Simulation summary

crystal  case  method  remark  result
a-SiO2 terminated by OH at an areal density of 4.1 nm⁻²  band of the bend of OH bonded to Si (the higher in wavenumber of 2 such; one mode per cell) at the reacting site after the step O-H* + SiMe3Cl → O-SiMe3* + HCl, A_cell = 1.5 nm²  DFT-PBEsol  not checked against measurements; one small patch, and a learned potential made the glass; the product may have lower forms  infrared intensity per cell for polarization perpendicular to the surface 13 km/mol
bare Mo(110) surface  band of the Si-C stretch of CH3 bonded to Si (one mode per cell) at the reacting site before the step Cl* + SiMe3* → SiMe3Cl (earlier: SiMe3Cl dissociates at its bond to Cl), A_cell = 1.1 nm²  r²SCAN+rVV10  not checked against measurements  infrared intensity per cell for polarization perpendicular to the surface 2.1 km/mol
bare Ru(0001) surface  band of the symmetric N-C stretch of CH3 bonded to N (4 modes per cell) at the reacting site after the step Hf(NMe2)4 → Hf(NMe2)3* + NMe2*, A_cell = 1.0 nm²  r²SCAN+rVV10  not checked against measurements; the product may have lower forms  infrared intensity per cell for polarization perpendicular to the surface 49 km/mol
bare amorphous InGaZnO4  band of the Ga-O stretch of O bonded to Al and Ga (mixed with the Al-O stretch of O bonded to Al and Ga; one mode per cell) at the reacting site after the step AlMe2* → AlMe* + Me* (earlier: AlMe3 monomer dissociates at its bond to Me), 1.2 nm² cell  r²SCAN+rVV10  not checked against measurements; one small patch, and a learned potential made the glass; the product may have lower forms  infrared intensity per cell for polarization perpendicular to the surface 4.3 km/mol
bare Ir(111) surface  band of the rock of CH2 bonded to C and Ir (mixed with the rock of CH3 bonded to C; one mode per cell) at the reacting site before the step ZnEt* → Zn* + Et* (earlier: ZnEt2 dissociates at its bond to Et), A_cell = 1.0 nm²  DFT-PBEsol  not checked against measurements  infrared intensity per cell for polarization perpendicular to the surface 0.0 km/mol
surface-hydroxylated α-Al2O3(0001) with bridge-bonded OH at an areal density of 15.3 nm⁻²  band of the C-C stretch of CH bonded to two C (mixed with the bend of CH bonded to two C; the 2nd highest in wavenumber of 3 such; one mode per cell) at the reacting site after the step O-H* + SiPh(OMe)3 → O-SiPh(OMe)2* + MeOH, A_cell = 1.4 nm²  rev-vdW-DF2  not checked against measurements; the product may have lower forms  infrared intensity per cell for polarization perpendicular to the surface 0.0 km/mol
H-covered In0.5Ga0.5P(001)-2×2  band of the bend of PH bonded to Ga, In and P (the lower in wavenumber of 2 such; one mode per cell) at the reacting site before the step Zn(CH3)2(g) + H* → ZnCH3* + CH4(g) (at a surface P atom; with one H on each dimer), 1.3 nm² cell  DFT-PBEsol  not checked against measurements; rough, from few k-points  per-cell infrared absorption intensity summed over x and y in the surface plane 180 km/mol
hydroxylated monoclinic HfO2(-111) with terminal and bridging OH densities of 2.3 and 2.3 nm⁻² respectively  band of the symmetric C-H stretch of CH3 bonded to C (2 modes per cell) at the reacting site after the step O-H* + GaEt3 → O-GaEt2* + C2H6, A_cell = 1.3 nm²  r²SCAN+rVV10  not checked against measurements; the product may have lower forms  infrared intensity per cell for polarization perpendicular to the surface 27 km/mol
bare MgO(100)  band of the rock of CH3 bonded to Si (mixed with the antisymmetric Si-C stretch of CH3 bonded to Si; the 2nd highest in wavenumber of 3 such; one mode per cell) at the reacting site after the step SiMe3(NMe2) → SiMe3* + NMe2*, A_cell = 1.4 nm²  r²SCAN+rVV10  not checked against measurements; the product may have lower forms  infrared intensity per cell for polarization perpendicular to the surface 0.0 km/mol
bare Ge(001)-2×1  band of the wag of SiH2 bonded to C and Ge (mixed with the rock of CH3 bonded to Si; Si-C stretch of CH3 bonded to Si; one mode per cell) at the reacting site after the step SiH3CH3(g) → SiH2CH3* + H* (at the two atoms of one dimer (bare Ge and bare Ge)), A_cell = 2.6 nm²  DFT-PBEsol  not checked against measurements; the product may have lower forms; rough, from few k-points  per-cell infrared absorption intensity summed over x and y in the surface plane 36 km/mol
β-Si3N4(0001) surface terminated with 6.0 NH2 and 6.0 NH per nm²  band of the bend of CH bonded to two C and Ru (mixed with the skeletal bend at CH bonded to two C and Ru; the 4th highest in wavenumber of 4 such; 6 modes per cell) at the reacting site after the step N-H* + Ru(EtCp)(dmpd) → N-Ru(EtCp)* + Hdmpd (dmpd = 2,4-dimethylpentadienyl), A_cell = 1.5 nm²  DFT-PBEsol  not checked against measurements; the product may have lower forms; rough, from few k-points  per-cell infrared absorption intensity summed over x and y in the surface plane 160 km/mol
AlN(10-10), with one NH2 on each top Al and one H on each top N  band of the Al-N stretch of NH2 bonded to Al and Hf (one mode per cell) at the reacting site before the step N-H* + N-Hf(NH2)3* → (N)2Hf(NH2)2* + NH3 (earlier: HfCl4 binds at N-H and loses Cl as HCl, then NH3 replaces the grafted group's Cl with NH2, releasing HCl (three times)), 0.9 nm² cell  DFT-PBEsol  not checked against measurements; another conformer than in r2SCAN+rVV10  infrared intensity per cell for polarization perpendicular to the surface 1.3 km/mol